First-principles data

crystal	space group	case	functional	remark	result
Ti2FeN	R-3m, No. 166	-	optB88-vdW	-	mean density of states in a window of roughly ±0.2 eV centred on E_F 0.544 states/eV per atom; mean magnitude of the group velocity on the Fermi surface 2.785 10⁵ m/s; spin polarization ratio near the Fermi energy 6.02 %; highest spin magnetic moment among all atomic sites 1.000 μ_B
VRh3	Pm-3m, No. 221	+1.6% isotropic strain within the (111) plane	TM	-	mean density of states in a window of roughly ±0.2 eV centred on E_F 0.599 states/eV per atom; mean magnitude of the group velocity on the Fermi surface 4.713 10⁵ m/s; strain energy 12.31 meV per atom; mean in-plane stress σ_∥ (positive = tensile) 9.320 GPa
CuGeOS	P4/nmm	-	r2SCAN	-	mean density of states in a window of roughly ±0.2 eV centred on E_F 0.334 states/eV per atom
Ti2PtPdGa2	P-6m2, No. 187	-	HSEsol	-	mean density of states in a window of roughly ±0.2 eV centred on E_F 0.429 states/eV per atom
WIr3Ni4	I4/mmm, No. 139	-	OFR2	-	mean density of states in a window of roughly ±0.2 eV centred on E_F 0.989 states/eV per atom
VHg	P21/m, No. 11	lattice fixed to that of VAu	mBEEF	doubtful	mean density of states in a window of roughly ±0.2 eV centred on E_F 0.665 states/eV per atom; mean magnitude of the group velocity on the Fermi surface 3.838 10⁵ m/s
Cu6Se	R-3m	on the lattice of Pd6Se	r2SCAN	-	mean density of states in a window of roughly ±0.2 eV centred on E_F 0.231 states/eV per atom
Y2Pt4In3	P-3m1	on the lattice of Y2Co4In3	r²SCAN-L	-	mean density of states in a window of roughly ±0.2 eV centred on E_F 0.398 states/eV per atom
Fe2Pt	C2/m, No. 12	external pressure of 6 GPa	MGGAC	-	mean density of states in a window of roughly ±0.2 eV centred on E_F 0.627 states/eV per atom; spin polarization ratio near the Fermi energy -58.23 %; highest spin magnetic moment among all atomic sites 3.072 μ_B
Sn2SiGe5C2	Cm, No. 8	+2% isotropic strain within the (001) plane	LDA	-	mean density of states in a window of roughly ±0.2 eV centred on E_F 0.077 states/eV per atom
Hf3Zr2Co2	C2/m, No. 12	-	BEEF-vdW	-	mean density of states in a window of roughly ±0.2 eV centred on E_F 1.122 states/eV per atom
TiNb3CN3	R3m, No. 160	-3% isotropic strain within the (10-10) plane	PBEsol	-	mean density of states in a window of roughly ±0.2 eV centred on E_F 0.395 states/eV per atom; strain energy 36.01 meV per atom; mean in-plane stress σ_∥ (positive = tensile) -18.96 GPa
TaGe2	P6222	-	HSE06	-	mean density of states in a window of roughly ±0.2 eV centred on E_F 0.297 states/eV per atom
CrCo3S4	P-43m, No. 215	+2% isotropic strain within the (001) plane	HSE06	doubtful: the average over energy may be far from the value at the Fermi level itself, and can even change the other way	mean density of states in a window of roughly ±0.2 eV centred on E_F 0.259 states/eV per atom
LiNi2Al	P4/mmm	-	HSE06	-	mean density of states in a window of roughly ±0.2 eV centred on E_F 0.375 states/eV per atom; mean magnitude of the group velocity on the Fermi surface 5.879 10⁵ m/s
Mg5Zr4	I4/mmm	-2% biaxial strain in the (110) plane	PBEsol	-	mean density of states in a window of roughly ±0.2 eV centred on E_F 0.736 states/eV per atom; strain energy 5.245 meV per atom; mean in-plane stress σ_∥ (positive = tensile) -2.045 GPa